DFT results

| Formula | Symmetry | System | Method | Result |
|---|---|---|---|---|
| La2Pt2Pd4B | I4/mmm | - | r²SCAN | density of states N(E) averaged over approximately E<sub>F</sub> ± 0.2 eV 0.419 states/eV per atom |
| Ta8Ru | I4/mmm | - | OFR2 | density of states N(E) averaged over approximately E<sub>F</sub> ± 0.2 eV 0.986 states/eV per atom |
| Cu<sub>5</sub>SnSi | No. 123 | - | LDA | density of states N(E) averaged over approximately E<sub>F</sub> ± 0.2 eV 0.291 states/eV per atom |
| SnAsTe<sub>3</sub> | No. 11 | - | GGA-PBEsol | density of states N(E) averaged over approximately E<sub>F</sub> ± 0.2 eV 0.409 states/eV per atom |
| Y4FeRuCo2 | Pm | +1.5% biaxial strain in the (010) plane, other dimensions held | GGA-PBEsol | density of states N(E) averaged over approximately E<sub>F</sub> ± 0.2 eV 0.980 states/eV per atom; electron spin polarization in an energy window around E<sub>F</sub> -30.74 %; maximum spin magnetic moment on a single atom 1.312 Bohr magnetons; ΔE vs. the undeformed cell 4.896 meV atom⁻¹; mean in-plane stress σ<sub>∥</sub> (positive = tensile) 2.526 GPa |
| Ta<sub>3</sub>Nb<sub>2</sub>Ni | No. 65 | - | SCAN+rVV10 | density of states N(E) averaged over approximately E<sub>F</sub> ± 0.2 eV 0.894 states/eV per atom |
| TiCoCu | I4mm | +2.4% biaxial strain in the (001) plane | r²SCAN-L | density of states N(E) averaged over approximately E<sub>F</sub> ± 0.2 eV 0.746 states/eV per atom; average band velocity magnitude at E<sub>F</sub> 2.161 10⁵ m/s; electron spin polarization in an energy window around E<sub>F</sub> -41.64 %; maximum spin magnetic moment on a single atom 0.836 Bohr magnetons |
| Co<sub>2</sub>Ag<sub>3</sub>Al<sub>3</sub> | No. 123 | at 5 GPa | HSEsol | density of states N(E) averaged over approximately E<sub>F</sub> ± 0.2 eV 0.257 states/eV per atom; electron spin polarization in an energy window around E<sub>F</sub> -14.38 %; maximum spin magnetic moment on a single atom 1.502 Bohr magnetons |
| delta-WC | - | under biaxial strain of +0.75% in the (11-20) plane | LDA | density of states N(E) averaged over approximately E<sub>F</sub> ± 0.2 eV 0.147 states/eV per atom; ΔE vs. the undeformed cell 3.180 meV atom⁻¹; mean in-plane stress σ<sub>∥</sub> (positive = tensile) 6.855 GPa |
| ReAu3Cu | C2/c | - | GGA-PBEsol | density of states N(E) averaged over approximately E<sub>F</sub> ± 0.2 eV 0.821 states/eV per atom; electron spin polarization in an energy window around E<sub>F</sub> 1.87 %; maximum spin magnetic moment on a single atom 0.996 Bohr magnetons |
| InSbTe<sub>3</sub> | No. 156 | - | r²SCAN+SOC | density of states N(E) averaged over approximately E<sub>F</sub> ± 0.2 eV 0.083 states/eV per atom |
| VAu<sub>3</sub> | No. 221 | cell parameters taken from VPt<sub>3</sub> | LDA | density of states N(E) averaged over approximately E<sub>F</sub> ± 0.2 eV 0.973 states/eV per atom; average band velocity magnitude at E<sub>F</sub> 2.395 10⁵ m/s; electron spin polarization in an energy window around E<sub>F</sub> 22.54 %; c<sub>12</sub> 332.8 GPa; c<sub>44</sub> 65.94 GPa; maximum spin magnetic moment on a single atom 2.329 Bohr magnetons |